Sn4Pd in Ccce, No. 68 by r2SCAN → modulus of rigidity 26 GPa, elastic modulus (E) 68 GPa
VLa2LiO6 in C2, No. 5 by r2SCAN → enthalpy of formation -3.21 eV/atom
Hf5Sc2N8 in I4/mmm, No. 139 by PBEsol → K_0 233 GPa
Mn3WB4 in Amm2, No. 38 by r2SCAN → max. atomic moment 2.59 μB, saturation magnetisation μ_0M_s 0.00 T, unsigned degree of spin polarisation at E_F 0.00 %, min(E_non-FM) − E_FM -28 meV per magnetic atom